DFT results

Within r2SCAN meta-GGA, a sheet of InGaSe2 (remark: without LO-TO splitting) is found to have a highest phonon wavenumber at q = 0 (without LO–TO splitting) of 269 cm^-1.
Within PBE+D3(BJ), Ga2 Se1 Te1 (P63mc) (remark: without LO-TO splitting) is found to have a highest phonon wavenumber at q = 0 (without LO–TO splitting) of 288 cm^-1.
Bi1 Pd1 (P63/mmc) was studied in DFT (PBE) (remark: doubtful), where its mean magnitude of the group velocity on the Fermi surface equals 8.292 10⁵ m/s.
Within DFT (PBEsol), As1 F1 Tl4 (R-3m) (remark: doubtful) is found to have a mean density of states in a window of roughly ±0.2 eV centred on EF of 0.319 states/eV per atom.
Within DFT-LDA, Hf1 N2 V1 W2 (P4mm) is found to have a heat of formation of -0.96 eV atom⁻¹.
Within EAM (force field), Mo1 W1 (Cmme) (+1.6% biaxial strain in the (001) plane) is found to have a lowest zone-centre optic mode frequency (negative when imaginary) of 105.5 cm^-1.
O5 Sn1 W1 (Pm) (+1.6% biaxial strain in the (001) plane) was studied in HSE06 hybrid DFT, where its calculated min. direct gap equals 2.265 eV.
Within DFT (PBE), Au1 F6 Ga1 Rb2 (Fm-3m) is found to have a calculated bandgap of 0.58 eV.
Within HSE06@PBE, S1 Se3 Sn1 Zr1 (P3m1) (+2% biaxial strain in the (0001) plane) is found to have a calculated min. direct gap of 1.855 eV.
Within PW91, a sheet of HfSSe (+1.6% biaxial strain in its plane) (remark: without LO-TO splitting) is found to have a highest phonon wavenumber at q = 0 (without LO–TO splitting) of 291 cm^-1.
Bi1 O6 Sr2 Ta1 (Pmm2) was studied in HSE06 hybrid DFT, where its calculated bandgap equals 2.67 eV.
LiInS2 (I-42d) (on the lattice of LiInSe2) was studied in r2SCAN meta-GGA, where its orientationally averaged effective hole mass (harmonic average) equals 0.728 m_e.